Calculated properties

Formula; System; Theory; Remark; Longest intra-adsorbate Ni-C bond length [Å]; r_max(C–C), adsorbate-internal bonds [Å]
Ni(CH2CHCH2)Cp adsorbed on Si-terminated NiSi2(111) precovered with 5.2 CH2CHCH2 per nm²; cell cross-section 1.15 nm^2; rev-vdW-DF2; the search may have missed a lower arrangement of the layer; 2.15; 1.45